Within PBEsol ΔSCF on r2SCAN+rVV10 geometries, a surface Hf atom (bonded to 3 O and 4 F, and to F of the adsorbate; 2.0 Å below the adsorbate-free surface's top heavy atom) beside reacted SF4 (split into F3S (with no bond to the surface) and F (on Hf)) on fluorinated m-HfO2(-111) slab with 18.3 F atoms per nm² of surface (areal coverage of 0.76 per square nanometer) (remark: its lab check passed, but had no case like this; the surface is metastable, as it has a lower form; its calibration, in a metal, may not carry over; other products may be lower; less sure for a transition metal in a compound) is found to have a core-level Hf 4f7/2 binding energy (from the vacuum level of the adsorbate-free surface, calibrated to one measured line) of 24.30 eV.